{"formula": "cubic TiFe5", "sg": "F-43m", "xc": "DFT-PBEsol", "calculated band gap [eV]": 0.00}
{"formula": "trigonal Ga3Sb4BN8", "sg": "P3m1", "xc": "DFT-r2SCAN", "calculated band gap [eV]": 0.00}
{"formula": "trigonal ordered Ga4.5In1.5N", "sg": "P-3m1", "xc": "HISS", "calculated band gap [eV]": 0.00}
{"formula": "monoclinic InGaB4As6", "sg": "Cm", "case": "under uniaxial strain of -3% in the [001] direction, other dimensions fixed", "xc": "DFT-HSE06", "calculated band gap [eV]": 0.72}
{"formula": "cubic TiIrCu4", "sg": "F-43m", "case": "(001) biaxial strain, ε = +2.4%", "xc": "DFT-HSE06", "calculated band gap [eV]": 0.00}
{"formula": "monoclinic MgAl", "sg": "C2/m", "xc": "DFT-r2SCAN", "calculated band gap [eV]": 0.00, "experiment": "MgAl (phase not stated): band gap 0 eV (metallic, no gap)"}
{"formula": "monoclinic C10H10At2N2Pd", "sg": "C2/m", "xc": "rVV10", "calculated band gap [eV]": 1.15}
{"formula": "cubic Ru7Cu", "sg": "Fm-3m", "xc": "DFT-r2SCAN", "calculated band gap [eV]": 0.00}
{"formula": "orthorhombic SbSe", "sg": "Imm2", "case": "(010) biaxial strain, ε = -3%", "xc": "HSE06+D3(BJ)", "calculated band gap [eV]": 0.00}
{"formula": "tetragonal Pb3CdS4", "sg": "P4/mmm", "case": "ordered variant in P4mm", "xc": "DFT-HSE06", "calculated band gap [eV]": 0.73}
{"formula": "tetragonal KLaZrSnO6", "sg": "I-4", "xc": "DFT-HSE06", "calculated band gap [eV]": 5.59}
{"formula": "cubic WLi6", "sg": "Fm-3m", "xc": "DFT-r2SCAN", "calculated band gap [eV]": 0.00}